First-principles data

Formula & Space group & Case & Method & Remark & Result \\
\hline
Al3H4F5 & C2/c & (10-2) surface & r2SCAN meta-GGA & - & surface energy per unit area 0.77 J m-2 \\
LaCoAl & No. 129 & (001) face & r2SCAN meta-GGA & - & surface energy per unit area 0.43 J m-2 \\
Cs3Mg2F7 & No. 139 & - & r²SCAN+rVV10 & - & incompressibility 53 GPa \\
In6Ga17IrO36 & No. 1 & - & HSE06 hybrid DFT & - & ΔEf -1.81 eV per atom \\
HgMnTe3O12 & P2/c & - & r²SCAN+U & - & ΔE vs. competing phases 37 meV/atom \\
Na8HgTe4 & P4/mmm & - & r²SCAN+rVV10 & - & ΔEf -1.00 eV per atom \\
La2O3 & No. 12 & (20-1) face & r2SCAN meta-GGA & on (20−1), next to La and O & dissociative adsorption barrier of gas-phase H2 (r2SCAN) 0.29 eV; activation barrier Ea for H2(ads) dissociation calculated with the r2SCAN functional 0.38 eV; r²SCAN transition state energy for dissociative chemisorption of H2 0.29 eV; r2SCAN dissociative adsorption energy of H2 (adjacent fragments) 0.24 eV \\
BaLa2AlO4N & No. 140 & - & r2SCAN meta-GGA & - & volume 15.4 Å³ per atom \\
Sc4Ir3Hg2 & No. 139 & (110) face & r2SCAN meta-GGA & on (110), nearest to Sc & activation barrier Ea for H2(ads) dissociation calculated with the r2SCAN functional 0.10 eV; r²SCAN transition state energy for dissociative chemisorption of H2 -0.07 eV \\
ZnMnTeO6 & No. 149 & - & r2SCAN meta-GGA & - & largest site-resolved magnetic moment 2.47 μ_B; magnetisation μ0M 0.00 T; FM stabilisation energy against the most favourable competing order -6 meV per magnetic atom \\
ZrNbSi & No. 62 & - & r2SCAN meta-GGA & - & shear modulus G 93 GPa; Young's modulus 233 GPa \\
Tl2Ba21F48 & No. 71 & - & r2SCAN meta-GGA & - & ΔEf -3.92 eV per atom \\
Ti2Pd5 & No. 15 & - & r2SCAN meta-GGA & - & shear modulus G 46 GPa; Young's modulus 127 GPa \\
Cs3Sr2Ta3O10 & I4/m & - & r²SCAN+rVV10 & - & volume 24.0 Å³ per atom \\
KTl3F4 & P4/nmm & - & a fit to the RPA's screening (on r²SCAN's bands) & - & inverse screening length 1.23 Å⁻¹ \\
CaY3Ge3 & R3c & - & r2SCAN meta-GGA & - & incompressibility 63 GPa \\
Ca2Lu3GaSi2O12 & No. 142 & - & PBEsol, at the ground state's structure & - & estimated energy separation from the Ce³⁺ 5d state to the conduction band minimum 0.40 eV \\
Ru4Pt3 & No. 139 & (001) face & r2SCAN meta-GGA & - & electron work function 5.32 eV \\
KTl3Cr2V2F12 & No. 115 & - & HSE06 hybrid DFT & - & theoretical band gap with SOC 2.11 eV \\
Na8SiO6 & P63cm & - & r2SCAN meta-GGA & - & net spin moment 0.00 Bohr magnetons per atom \\
MgHfPd & No. 129 & - & DFT (PBEsol) & - & theoretical band gap 0.00 eV \\
Mn2Fe2BSb2 & No. 87 & - & r2SCAN meta-GGA & - & ρ 7.67 g/cm3; cohesive energy 3.96 eV per atom; total DOS at the Fermi energy 0.489 per eV per atom \\
perovskite DyGaO3 & - & Zn on the Ga site (Zn_Ga) & the study of a defect (r²SCAN, against HSE06's band edges, with one trapped carrier's self-interaction removed) & - & dopant formation energy at mid-gap -0.07 eV \\
YZrNi2 & Amm2 & - & DFT (PBEsol) & - & shear modulus G 30 GPa; Young's modulus 83 GPa \\